Simulation summary

| Formula | Symmetry | Functional | Result |
|---|---|---|---|
| trigonal Ti8In4CN3 | #164 | r2SCAN meta-GGA | number of 2p electrons per carbon atom in filled states 3.4; mean energy of the filled carbon 2p states measured from the Fermi level -3.65 eV; number of 2p electrons per nitrogen atom in filled states 4.1; mean energy of the filled nitrogen 2p states measured from the Fermi level -5.69 eV |
| tetragonal Rh2In2Ga | #127 | r2SCAN meta-GGA | heat of formation -0.49 eV/atom |
| monoclinic Mn5(TeO3)4Cl2 | #14 | r2SCAN+U+rVV10 shifted to the HSE06 gap | direct absorption onset at α = 1 μm⁻¹ 3.92 eV; theoretical excess of the optical onset over the energy gap 0.14 eV; direct absorption onset at α = 10 μm⁻¹ 4.37 eV; linear absorption coefficient (direct transitions, 589 nm) 0.00 per μm; ideal solar cell efficiency η (thickness L = 0.5 μm, direct absorption) 0.1 % |
| orthorhombic AgZn3 | #25 | r2SCAN meta-GGA | L* 86; CIELAB a* -1; b* (CIELAB color) -5; CIELAB chroma 5 |
| triclinic C14H17NO3 | #2 | r2SCAN+rVV10 | avg. Bader vol. (C) 9.3 Å³; avg. Bader vol. (H) 5.8 Å³; avg. Bader vol. (O) 17.6 Å³; avg. Bader vol. (N) 12.7 Å³ |
| tetragonal Ti4MoN4 | #87 | r2SCAN meta-GGA | maximum ρλ over the transport axes 33.6 ×10⁻¹⁶ Ω m² |
| rhombohedral Cs2Pt(IO3)6 | #148 | r2SCAN shifted to the HSE06 gap | n(0) 2.02; high-frequency dielectric constant ε_∞ 4.10; refractive index at 589 nm 2.09; birefringence in the long-wavelength limit 0.058; optical anisotropy Δn (589 nm) 0.056; Abbe number V_d 22 |
| triclinic Au5Si | #1 | r2SCAN meta-GGA | free-carrier plasma energy without interband screening 4.63 eV; minimum unscreened ħω_p over polarizations 4.01 eV; localized surface plasmon resonance quality factor −ε_1/ε_2 at 633 nm 0.38; solar absorptance at zero transmittance 36 %; T_lum (film thickness 10 nm) 22 %; width of the energy range where the principal components of Re ε differ in sign 0.00 eV |
| orthorhombic Ti3PdN | #74 | r2SCAN meta-GGA | Im ε_inter at ħω = 0.5 eV 41; Im ε_inter at ħω = 0.75 eV 38; Im ε_inter at ħω = 1 eV 38; Im ε_inter at ħω = 1.25 eV 33; Im ε_inter at ħω = 1.5 eV 23; Im ε_inter at ħω = 2 eV 20 |
| orthorhombic LiPtInO4 | #74 | HSE06 hybrid DFT | theoretical electronic band gap 3.32 eV |
| triclinic CsBe2TiF8 | #2 | r2SCAN+U | titanium site moment 0.73 μB |
| SnSbAs2 | Cm | r2SCAN+rVV10 | closest Sb–As contact distance 2.68 Å; closest Sn–As contact distance 2.71 Å |
| tetragonal Sc3Ru2Ge | #123 | r2SCAN meta-GGA | Im ε_inter at ħω = 0.5 eV 19; Im ε_inter at ħω = 0.75 eV 14; Im ε_inter at ħω = 1 eV 28; Im ε_inter at ħω = 1.25 eV 34; Im ε_inter at ħω = 1.5 eV 35; Im ε_inter at ħω = 2 eV 18 |
| LaMgB | Cmcm | r2SCAN meta-GGA | heat of formation -0.29 eV/atom |
| trigonal MnInGaF6 | #149 | HSE06 hybrid DFT | theoretical direct band gap 4.74 eV |
| monoclinic KNaSe5 | #8 | r2SCAN+rVV10 | effective hole mass parallel to b 0.24 m0; valence-band hole effective mass at an angle of 11° to the reciprocal axis c* 0.47 m0; hole effective mass at 11 degrees from the crystallographic a direction 1.3 m0 |